Simulation summary

| formula | space group | case | functional | remark | result |
|---|---|---|---|---|---|
| YCoGe2 | Cmcm | (100) single crystal, in-plane transport perpendicular to [001], fully diffuse surface scattering (p = 0) | r²SCAN + a Boltzmann size-effect model | not checked against measurements; its bulk resistivity comes from a calculation that missed its lab check | electrical resistivity as a 5 nm thin film at 295 K 109 μΩ·cm; electrical resistivity as a 10 nm thin film at 295 K 84.0 μΩ·cm; electrical resistivity as a 20 nm thin film at 295 K 70.3 μΩ·cm |
| Nb3B4 | Immm | (110) single crystal, in-plane transport perpendicular to [1-10], fully diffuse surface scattering (p = 0) | r²SCAN + a Boltzmann size-effect model | not checked against measurements; its bulk resistivity comes from a calculation that missed its lab check | electrical resistivity as a 5 nm thin film at 295 K 21.9 μΩ·cm; electrical resistivity as a 10 nm thin film at 295 K 16.9 μΩ·cm; electrical resistivity as a 20 nm thin film at 295 K 14.1 μΩ·cm |
| monoclinic cobalt monogermanide | C2/m | (100) single crystal, transport along [010], fully diffuse surface scattering (p = 0) | r²SCAN + a Boltzmann size-effect model | not checked against measurements; its bulk resistivity comes from a calculation that missed its lab check | electrical resistivity as a 5 nm thin film at 295 K 8.56 μΩ·cm; electrical resistivity as a 10 nm thin film at 295 K 7.37 μΩ·cm; electrical resistivity as a 20 nm thin film at 295 K 6.75 μΩ·cm |
| YCoSi2 | Cmcm | Fuchs–Sondheimer p = 0, no grain-boundary scattering, averaged over orientations | PBEsol + a Boltzmann size-effect model | not checked against measurements; its bulk resistivity comes from a calculation that missed its lab check | electrical resistivity as a 5 nm thin film at 295 K 53.8 μΩ·cm; electrical resistivity as a 10 nm thin film at 295 K 44.4 μΩ·cm; electrical resistivity as a 20 nm thin film at 295 K 39.7 μΩ·cm; electrical resistivity as a 50 nm thin film at 295 K 37.1 μΩ·cm |
| platinum cobaltate | R-3m | Fuchs–Sondheimer p = 0, no grain-boundary scattering, averaged over orientations | PBEsol + a Boltzmann size-effect model | not checked against measurements; its bulk resistivity comes from a calculation that missed its lab check; may not be converged | electrical resistivity as a 5 nm thin film at 295 K 4510 μΩ·cm; electrical resistivity as a 10 nm thin film at 295 K 2910 μΩ·cm; electrical resistivity as a 20 nm thin film at 295 K 1980 μΩ·cm; electrical resistivity as a 50 nm thin film at 295 K 1310 μΩ·cm |
| TaIr | Pmma | (110) single crystal, transport along [001], fully diffuse surface scattering (p = 0) | PBEsol + a Boltzmann size-effect model | not checked against measurements; its bulk resistivity comes from a calculation that missed its lab check; the lattice has imaginary phonons at 295 K in one or more functionals | electrical resistivity as a 5 nm thin film at 295 K 32.6 μΩ·cm; electrical resistivity as a 10 nm thin film at 295 K 29.3 μΩ·cm; electrical resistivity as a 20 nm thin film at 295 K 27.6 μΩ·cm |